Simulation summary

CaBPO$_5$ (space group #154); HSE06; onset of the high-absorption region (α ≥ 10/μm) 9.072 eV; reflectivity at 589 nm 5.794 %; refractive index at a wavelength of 589 nm 1.634; k at 589 nm 0.000; refractive index at a wavelength of 193 nm 1.763; k at 193 nm 0.000
RaP2O6 (space group P-31m); PBEsol (remark: without LO-TO splitting); ω$_{max}$(Γ) 888 cm-1
FeMgSe (space group P-3m1); r²SCAN+D3(BJ); ρ$_{calc}$ 4.255 g/cm^3; mean nearest-neighbour distance 2.419 angstrom; a 4.134 angstrom; lattice constant c 8.390 angstrom; mean bond length between the Mg site and its 10 nearest neighbours 2.907 angstrom
niobium selenide (NbSe) (space group #129); SevenNet-0 (machine-learned potential) (remark: doubtful: it relaxed to a cell whose proportions differ from the given one's by over 8%); E$_{form}$ -0.77 eV atom⁻¹
intermetallic HfRhPb (space group #62), +1.5% axial strain along [100] at fixed cross-section; PBEsol; N(E) within ~0.4 eV of E$_F$ 0.559 states/eV per atom; energy relative to the unstrained structure 1.480 meV/atom; uniaxial stress σ (positive in tension) 1.716 GPa
SrBi2O6 (space group P-31m), +3% uniaxial strain along [11-20]; GW (G0W0 from r²SCAN); calculated smallest valence-to-conduction band gap at the same k-point 2.910 eV; median optical transition energy 8.777 eV
palladium iridium germanide (Pd$_3$IrGe$_4$) (space group #12); MACE-MPA-0 (machine-learned potential); G$_{VRH}$ 30.47 GPa; Hill Young's modulus E$_H$ 85.05 GPa; ν (Hill average) 0.396; longitudinal acoustic velocity (polycrystalline average) 4.188 km s⁻¹; polycrystalline transverse sound velocity 1.741 km s⁻¹; Debye temperature Θ$_D$ from the average sound velocity 230.1 K
UPd2Ga2 (space group I4/mmm); PBEsol+SOC; N(E) within ~0.4 eV of E$_F$ 1.532 states/eV per atom; maximum local spin moment 2.010 μ_B; largest absolute orbital contribution to an atom's magnetic moment 2.877 μ_B
lanthanum copper aluminum germanide (LaCuAl$_4$Ge$_2$) (space group #166); vdW-DF; V/N 21.2 Å^3/atom
SnMo$_3$Se$_2$Te$_6$ (space group #156); r²SCAN+rVV10; V/N 25.8 Å^3/atom
intermetallic Nb$_5$Au$_3$ (space group #123); PBEsol; E$_{form}$ -0.15 eV atom⁻¹
calcium lanthanum selenide (CaLa$_3$Se$_4$) (space group #65); SevenNet-0 (machine-learned potential); E$_{form}$ -1.97 eV atom⁻¹
cubic double perovskite Ba$_2$GdNbO$_6$; HSE06; maximum local spin moment 6.831 μ_B
intermetallic Pd$_2$AlSn (space group #14), -1.6% [001] uniaxial strain; CHGNet 0.3.0 (machine-learned potential); V/N 18.0 Å^3/atom
indium aluminum selenide (In$_2$AlSe$_4$) (space group #112); r²SCAN; ρ$_{calc}$ 4.672 g/cm^3; mean nearest-neighbour distance 2.507 angstrom; a 5.661 angstrom; lattice constant c 12.70 angstrom
HfAu5Zn4 (space group P4/mmm); MACE-MPA-0 (machine-learned potential) (remark: without LO-TO splitting); ω$_{max}$(Γ) 143 cm-1